Computed values

formula, symmetry, system, method, remark, result
reaction Ni(tmeda)Cl2* + Al(N(CH3)2)2* → Ni(tmeda)Cl* + Al(N(CH3)2)2Cl* on Al-terminated Ni2Al3(10-11), -, tmeda: tetramethylethylenediamine, harmonic transition-state theory on r²SCAN+rVV10//rev-vdW-DF2, the same calculation in rev-vdW-DF2 missed its lab check on barriers, "log10 of the forward rate constant in s⁻¹ (200 °C, per site at unit coverages) 7.1; log10 of the forward rate constant in s⁻¹ (300 °C, per site at unit coverages) 8.4; log10 of the forward rate constant in s⁻¹ (400 °C, per site at unit coverages) 9.2; log10 of the backward rate constant in s⁻¹ (300 °C, per site at unit coverages) 0.4"
an O vacancy holding one H in amorphous In-Sn oxide (In:Sn = 9:1), -, -, HSE06 (relaxed in HSE06), "a learned potential made the glass; not checked against measurements; leaves out levels buried in the valence band; some of its traps are shallow in r2SCAN, and may ionise in a larger cell", standard deviation over sites of the filled Kohn-Sham defect level (charge -1) 0.22 eV
amorphous In-Ga-Zn oxide (In:Ga:Zn = 2:1:3), -, "O atom (bonded to 2 In and 1 Ga; 2.72 Å from the defect) at interstitial H (charge -1; as a hydroxyl; nearest metals In at 2.3 Å, In at 2.5 Å, Zn at 2.5 Å, Zn at 2.6 Å and Zn at 2.7 Å)", DFT-r2SCAN, "such values missed their lab check; a learned potential made the glass; metals trap two of the electrons, and in HSE06 such forms are almost never as stable as charge +1", quadrupole coupling C_Q of ¹⁷O 4.37 MHz; field-gradient asymmetry η 0.30
amorphous SiO₂ slab with 2.1 –OSiMe3/nm² and 2.1 OH/nm² on its surface, -, "O atom (in O3; bonded to 2 O) of reacted O3 (turned into CH3O3 (with CH3 from the slab, on Si)), adsorption density 0.69 nm⁻²", r²SCAN ΔSCF on r²SCAN+rVV10 geometries, "not checked against measurements; one small patch, and a learned potential made the glass; the surface is metastable, as it has a lower form; other products may be lower", initial-state part of the O 1s shift (relative to O bonded to 2 O in gaseous O3) -5.40 eV
[RhCl(PF₃)₂]2 + O₂ thermal ALD of Rh on an Rh(211) substrate, -, "doses: 10 Pa for 2 s then 100 Pa for 10 s, with 5 s purges", a mean-field microkinetic model on r²SCAN+rVV10//rev-vdW-DF2 (worse than guessing on published processes), "this model missed its lab check; every site acts as a step edge in the model; crowding rests on a rough rule; saturation is unsure, as dense layers rebuild the surface; the slab's lower magnetic state isn't used; no growth of Rh, with solid RhO2 favoured; that may be false, as this functional puts deposition too far uphill; not yet steady", net Rh growth per cycle (200 °C) 0.00 atoms/nm²
the aqueous oxidation of the Si-Si bond of Si(SiH3)F2-SiH3 (a cluster model of silicon) by HO2⁻, -, "1 further explicit water, etchant at 1 mol/L, multistep oxidation", ωB97M-V/SMD//B3LYP-D4, this method missed its lab check; with so few waters the barrier may be far off, gas-phase electronic part of the Gibbs energy barrier at 25 °C 9.5 kJ/mol; continuum solvation part of the Gibbs energy barrier at 25 °C 19.8 kJ/mol; zero-point part of the Gibbs energy barrier at 25 °C -3.7 kJ/mol; thermal enthalpy part of the Gibbs energy barrier at 25 °C -1.6 kJ/mol; entropic (-TΔS) part of the Gibbs energy barrier at 25 °C 3.4 kJ/mol
single Co adatom on one pseudomorphic layer of Pd grown on Cu(111), -, -, DFT-PBEsol, "the same calculation in r2SCAN+rVV10 missed its lab check on metal adatoms; the adatom is metastable, as it's lower once it enters or rearranges the surface; the adatom is partly embedded, or the surface buckles under it; the added element's arrangement is assumed", adsorption energy from the free atom (negative if bound) -3.641 eV
m-HfO₂, -, "oxygen–hafnium divacancy, O site in a shell of 3 Hf, mean radius 2.08 Å, charge states -1 and -2 with net moments of 1 μB and 0 μB respectively", DFT-r2SCAN, one charge is never the lowest (negative U); such values missed their lab check, "effective phonon energy (charge -1, along the -1/-2 configuration coordinate) 26 meV; relaxation energy (charge -2, from the geometry of charge -1) 1.45 eV; Huang Rhys factor (charge -2, from the geometry of charge -1) 42; effective phonon energy (charge -2, along the -1/-2 configuration coordinate) 30 meV; emission width at 0 K (electron capture at charge -1) 0.58 eV"
a-ZrO₂ between two TiN(001) contacts (5.2 extra O/nm²), -, O atom (bonded to 3 Zr at 2.14 to 2.18 Å; 2.4 Å from the defect's centre; 3.9 Å into the amorphous ZrO2 from the electrode's outer plane) at an O vacancy (1.9 Å into the amorphous ZrO2 from the electrode's outer plane) in a stack, PBEsol ΔSCF on r²SCAN geometries, atoms' shifts narrowly missed their lab check; one small model of the interface; a lower structure may be missing; the oxide's binding energies are probably too high, "core-level O 1s binding energy (from the Fermi level, calibrated to one measured line) 530.13 eV"
zirconium nitride ZrN, Fm-3m, Ir atom occupying a N lattice site, DFT-r2SCAN, -, Bader charge of Ir -1.98 e; magnetic moment of Ir 0 μB; relaxation volume 17.1 Å³; shortest Ir-Zr distance 2.48 Å
a regular Si-Si bond with added H and F near the interface of SiO2 on Si0.75Ge0.25(001) strained to Si, -, 1.6 Å into the Si0.75Ge0.25 from interface 1, DFT-HSE06, one site in one model; not checked against measurements, binding energy (positive if bound) relative to a free H atom and a free F atom (charge +1 before and after) 7.32 eV
interstitial H near the Si(001)/Si₂N₂O interface, -, "Δz = 1.3 Å into Si from interface 2, 2 Si bonded in the +1 state, 1 Si in the -1 state", DFT-HSE06, one site in one model, "net spin moment (charge state -1) 0.00 μB; length of the H atom's shortest bond, to Si (charge state -1) 1.581 Å; intrinsic atomic orbital (IAO) charge of the H atom (charge state -1) -0.23 e"
bare amorphous InGaZnO4, -, "band of the antisymmetric Zn-O stretch of O bonded to Al and two Zn (one mode per cell) at the reacting site after the step AlMe2* → AlMe* + Me* (earlier: AlMe3 monomer dissociates at its bond to Me), 1.2 nm² cell", r²SCAN+rVV10, "such values missed their lab check in r2SCAN+rVV10; one small patch, and a learned potential made the glass; the product may have lower forms", harmonic wavenumber 492 cm-1; harmonic wavenumber with D in place of H 469 cm-1
molybdenum phosphide MoP, P-6m2, "Mg atom occupying a Mo lattice site, rich limits from the elemental reference phases or the onset of spontaneous vacancy formation, neglecting secondary compound phases", PBEsol on r²SCAN geometries, not checked against measurements, "solution energy (Mo-rich, Mg from bulk Mg) 1.77 eV; solution energy (P-rich, Mg from bulk Mg) 0.25 eV"
sinoite (Si₂N₂O), -, "Sb atom occupying a Si lattice site, overall spin moment 0 μB when the defect charge is +1, 1 μB when it is 0", DFT-r2SCAN, "other motions may carry the capture; such barriers missed their lab check, and real ones can be far lower", Marcus capture barrier (electron capture at charge +1) 0.39 eV
bilayer of GaSe-type GaInS2 (S-In-Ga-S from the bottom) on GaSe-type GaInS2 (S-Ga-In-S from the bottom) in AbbA CbbC stacking, -, "stacking notation starts at the bottom, capitals mark anions", rev-vdW-DF2 with spin-orbit coupling, not checked against measurements, calculated band gap 1.39 eV
"one Mg adatom at the A step of Pt(111), the step with a square microfacet", -, -, DFT-PBEsol, the same calculation in r2SCAN+rVV10 missed its lab check on metal adatoms, "adsorption energy at the step's foot, from the free atom (negative if bound) -4.161 eV"
N-decorated O vacancy near the interface of amorphous Al₂O₃ on amorphous InGaZnO₄, -, "depth in a-InGaZnO₄ = 6.6 Å, relative to interface 2", DFT-HSE06, one site in one model; a metastable level; the glass itself may hold the carrier; includes a wider rearrangement of the stack; an unsure charge correction; its depth differs with its charge; this method missed its lab check, transition level above valence band of amorphous InGaZnO4 (+2/+1) 1.93 eV
α-Al₂O₃, -, "complex formed by a F atom occupying an O lattice site and a F atom occupying an O lattice site, charge -1, spin 1/2, about C1 symmetry, nucleus: Al with 5 O at 1.89 to 2.07 Å, 2.61 Å from the atom with the most spin", r²SCAN on HSE06 geometries, this charge is never the stable one, quadrupole coupling eQVzz/h of ²⁷Al -8.50 MHz; net spin on the atom (in its Voronoi cell) 0.188 electrons
β-Ga₂O₃, -, "P atom occupying an O lattice site, on O bonded to 3 Ga at 1.91 Å on average, magnetization 0 μB per cell at charge +1 and 1 μB per cell at charge 0, not the lowest-energy form at charge +1", HISS, a lower electronic state was found; one charge is never the lowest (negative U); from an extrapolated curve; such values missed their lab check, "relaxation energy (charge 0, from the geometry of charge +1) 2.75 eV"
HfZrO4, Pc, "C on O's site next to Sc on Hf's site, polar orthorhombic phase, Hf and Zr in alternate (001) planes, charge 0, spin 1/2, on the O site with 2 Hf and 1 Zr at a mean 2.11 Å, about C1 symmetry, nucleus: Sc with 6 O at 2.03 to 2.28 Å and 1 C at 2.26 Å, part of the defect, 2.26 Å from the atom with the most spin", DFT-HSE06, transition-metal guests' couplings missed their lab check; this charge is never the stable one, isotropic ⁴⁵Sc hyperfine coupling a -8.60 MHz; axial ⁴⁵Sc hyperfine coupling b (A∥ = a + 2b) 3.02 MHz
reaction TaH(NH3)Cp2* → TaHCp2* + NH3* on N-terminated ε-TaN(10-11), -, -, harmonic transition-state theory on optB88-vdW//rev-vdW-DF2, "the same calculation in rev-vdW-DF2 missed its lab check on barriers; an adsorbate's ring lies on the surface, and has nearly left its metal; the barrier may be far too high, as the path may not begin at the reactant's lowest pose", "log10 of the forward rate constant in s⁻¹ (200 °C) 6.6; log10 of the forward rate constant in s⁻¹ (300 °C) 7.8; log10 of the forward rate constant in s⁻¹ (400 °C) 8.7; log10 of the backward rate constant in s⁻¹ (300 °C, per site at unit coverages) -6.8"
amorphous In-Ga-Zn oxide (In:Ga:Zn = 4:1:1), -, "O atom (bonded to 4 In; 3.50 Å from the defect) at interstitial H (charge -1; as H on metal; nearest metals Ga at 1.6 Å, In at 2.0 Å, In at 3.1 Å, In at 3.3 Å and In at 3.4 Å)", DFT-r2SCAN, "not checked against measurements; a learned potential made the glass; usually not the lowest form at this charge; includes a lasting rearrangement of the glass; without the cell's charged background, about 0.2 eV higher per unit of positive charge; with the core hole its sign may differ", initial-state O 1s binding-energy shift (relative to its element's mean in the defect-free film) -0.14 eV; initial-state O 1s binding-energy shift (relative to the same atom without the defect) 0.04 eV
"WH₃(O)F + SiH₄ → WH₄(O) + SiH₃F TS (ligand exchange, gas phase)", -, singlet PES, ωB97X-V, -, magnitude of the imaginary frequency 316 cm-1; W-Si distance (additional bond between the two reactants) 3.03 Å; W-Si Mayer bond order (additional bond between the two reactants) 0.21; total Hirshfeld charge on the first reactant's atoms -0.05 e